DFT results

O₂ interstitial in amorphous InGaZnO₄ with a low mass density of 5.53 g cm⁻³, adjacent to a void, where the charge 0 state is a triplet O₂ molecule with no metal bound to either O / r2SCAN meta-GGA (remark: a learned potential made the glass; not checked against measurements, and a related check on crystals missed; one site in one model) / transition level below conduction band (0/-1): 0.29 eV